First-principles data

Crystal; Space group; Functional; Lowest optical phonon at the zone centre (negative if imaginary) [cm⁻¹]
cubic CsO4Cl; F-43m; SevenNet-l3i5 (machine-learned potential); 28.48